{"formula": "hexagonal boron nitride", "case": "B antisite on the N site next to a Mg-on-B substitution (B_N–Mg_B), at the measured lattice, charge 0, spin 1/2, about C1 symmetry, nucleus: B with 2 N at 1.42 to 1.47 Å and 1 B at 1.61 Å, 1.61 Å from the atom with the most spin, mean of 2 alike", "xc": "HSE", "CQ(¹¹B) [MHz]": 3.98, "EFG asymmetry parameter η": 0.31, "integrated spin magnetization in the atom's Voronoi volume [electrons]": 0.061, "s-projected spin magnetization within the atom's PAW sphere [electrons]": -0.004, "integrated p spin density inside the atomic PAW sphere [electrons]": 0.011}